Computed values

GGA-PBEsol run on GeSi3 (R3m) finished: a = 3.889 Å, lattice parameter c = 38.06 Å